Computed values

formula  space group  functional  result
Bi4Po2O9Br2  P4mm  r2SCAN+rVV10  number of electrons in occupied 6s states per Bi atom 1.8; VBM-referenced center of mass of the occupied Bi 6s partial DOS -8.02 eV; number of electrons in occupied 6p states per Bi atom 1.3; VBM-referenced center of mass of the occupied Bi 6p partial DOS -3.40 eV; number of electrons in occupied 6p states per Po atom 1.8; VBM-referenced center of mass of the occupied Po 6p partial DOS -4.23 eV
Ti2W2Rh  I4/mmm  DFT-r2SCAN  number of electrons in occupied 3d states per Ti atom 2.8; centre of gravity of the occupied Ti 3d states with respect to the Fermi energy -2.21 eV; number of electrons in occupied 5d states per W atom 5.0; centre of gravity of the occupied W 5d states with respect to the Fermi energy -2.49 eV; number of electrons in occupied 4d states per Rh atom 8.3; centre of gravity of the occupied Rh 4d states with respect to the Fermi energy -3.38 eV
Ba2LaCu6  P6/mmm  DFT-r2SCAN  number of electrons in occupied 3d states per Cu atom 9.8; centre of gravity of the occupied Cu 3d states with respect to the Fermi energy -3.00 eV
In4SnTe3  I4/mcm  r2SCAN+rVV10  number of electrons in occupied 5s states per In atom 1.6; centre of gravity of the occupied In 5s states with respect to the Fermi energy -4.37 eV; number of electrons in occupied 5p states per In atom 1.4; number of electrons in occupied 5s states per Sn atom 1.9; centre of gravity of the occupied Sn 5s states with respect to the Fermi energy -6.63 eV; number of electrons in occupied 5p states per Sn atom 1.9
Ba3Pt4In2  C2/m  DFT-r2SCAN  number of electrons in occupied 5p states per In atom 2.1; centre of gravity of the occupied In 5p states with respect to the Fermi energy -3.07 eV
Ni9Ge2As  P4/mmm  DFT-r2SCAN  number of electrons in occupied 3d states per Ni atom 8.9; centre of gravity of the occupied Ni 3d states with respect to the Fermi energy -2.14 eV; number of electrons in occupied 4s states per Ge atom 1.5; centre of gravity of the occupied Ge 4s states with respect to the Fermi energy -10.04 eV; number of electrons in occupied 4p states per Ge atom 3.0; centre of gravity of the occupied Ge 4p states with respect to the Fermi energy -5.13 eV
Ni3IrCu2  Fddd  DFT-r2SCAN  number of electrons in occupied 3d states per Ni atom 8.8; centre of gravity of the occupied Ni 3d states with respect to the Fermi energy -2.05 eV; number of electrons in occupied 5d states per Ir atom 8.1; centre of gravity of the occupied Ir 5d states with respect to the Fermi energy -3.47 eV; number of electrons in occupied 3d states per Cu atom 9.7; centre of gravity of the occupied Cu 3d states with respect to the Fermi energy -3.03 eV
Ti2Ni2Ga  P4_2/mnm  DFT-r2SCAN  number of electrons in occupied 3d states per Ti atom 2.9; centre of gravity of the occupied Ti 3d states with respect to the Fermi energy -2.05 eV; number of electrons in occupied 3d states per Ni atom 8.8; centre of gravity of the occupied Ni 3d states with respect to the Fermi energy -2.43 eV; number of electrons in occupied 4s states per Ga atom 1.2; centre of gravity of the occupied Ga 4s states with respect to the Fermi energy -6.93 eV